Simulation summary

tetragonal CrHfN2 (I41/amd, No. 141) by HSEsol → magnetic moment 0.7 μB per atom
Po2Bi2S, sheet, parallel-stacked bilayer, Po on top of Po by rev-vdW-DF2 → ionization energy 5.0 eV
tetragonal Cr2Ga (I4/mmm, No. 139) by PET-OMat-S (machine-learned potential) → volume 13 Å³ per atom
orthorhombic WPtRhCo (Pma2, No. 28), superlattice with a 2 + 2 repeat by r²SCAN → density of states within about 0.4 eV of the Fermi level 0.637 states/eV per atom, spin polarisation near the Fermi level -1.60 %, largest spin moment on one atom 1.544 μB
trigonal NaCuMnSe2 (P3m1, No. 156) by SCAN → largest spin moment on one atom 4.276 μB
LaLuV2O8 (I-4m2), 1 + 1 superlattice by r²SCAN → electron effective mass 1.23 electron masses
tetragonal LaCuAuGe2 (I-4m2, No. 119) by WC (remark: doubtful: it includes the strain energy of another functional's geometry) → formation energy -0.6 eV per atom
TiGeO4 (P21), 2 + 2 superlattice by HSE → calculated band gap 5.7 eV
Mo3WTe4Se4 (Pm) by r2SCAN+rVV10 → calculated band gap 0.9 eV
Be4IrAl (F-43m) by HSE → onset of strong absorption (10 per μm) 1.649 eV, reflectance at 589 nm 39.84 %, refractive index at 589 nm 4.331, extinction coefficient at 589 nm 0.614, refractive index at 193 nm 2.717, extinction coefficient at 193 nm 2.154
orthorhombic Ni4Si (Cmmm, No. 65) by SOGGA → volume 11 Å³ per atom
orthorhombic HfCoB3 (Cmcm, No. 63) by r²SCAN → calculated band gap 0.0 eV